Calculated properties

Formula; Symmetry; Functional; Remark; Highest zone-center phonon [cm⁻¹]
Be2Zn2TeS3; No. 8; r2SCAN meta-GGA; without LO-TO splitting; 548
In6PAs5; No. 21; GFN1-xTB (tight binding); without LO-TO splitting; 326
double perovskite Ba2ScTaO6; No. 225; DFT (PBEsol); without LO-TO splitting; 809
Li7O2Cl3; No. 139; DFT (PBEsol); without LO-TO splitting; 594